First-principles data

1. clean amorphous InGaZnO₄ surface after O-to-S exchange at 3.4 sites per nm², surface unit cell of 1.16 nm²: r2SCAN+rVV10 (remark: one patch of a glass that a learned potential made) back bonds broken per computational cell 0.0
2. hydroxylated m-HfO₂(1̄11) with singly coordinated and bridging OH at 2.3 and 2.3 per nm² respectively, after HF adsorption of 0.8 per nm², surface unit cell of 1.31 nm²: r2SCAN+rVV10 back bonds broken per computational cell 0.0
3. SiO₂(0001) (α-quartz, 9.7 geminal silanols per nm² as prepared) after adsorption of HF to a coverage of 2.8 per nm², surface unit cell of 1.44 nm²: r2SCAN+rVV10 back bonds broken per computational cell 0.0
4. In₂O₃(111) (bixbyite, initially clean) + 20.3 H(ads) per nm², surface unit cell of 1.78 nm²: r2SCAN+rVV10 (remark: a rebuilt layer, which a real surface needn't reach; electrons probably enter the slab's conduction band, so it's sensitive to the cell and method) back bonds broken per computational cell 23